Within rev-vdW-DF2, the reaction HfI4* + SiI3* → HfI3* + SiI4* on Si-terminated HfSi(210) (axes b < c < a) (remark: close to its periodic image, so may depend on the cell's size; the barrier may be too low, as DFT didn't follow the whole path; a much lower path may exist) is found to have a Hf-I separation at the saddle point for the dissociating bond of 3.97 Å, an I···Si distance in the TS geometry (bond making) of 3.12 Å, an imaginary frequency of the transition state (magnitude, rigid slab) of 33 cm^-1, a net atomic Bader charges summed over the adsorbate in the transition state of -1.15 e and a zero-point energy contribution to the forward activation barrier of 0.00 eV.

Within rev-vdW-DF2, the reaction Hf(NH3)I3* → Hf(NH3)I2* + I* on Hf/N-terminated HfN(100) is found to have a Hf-I separation at the saddle point for the dissociating bond of 3.75 Å, an imaginary frequency of the transition state (magnitude, rigid slab) of 23 cm^-1, a net atomic Bader charges summed over the adsorbate in the transition state of -0.69 e and a zero-point energy contribution to the forward activation barrier of -0.01 eV.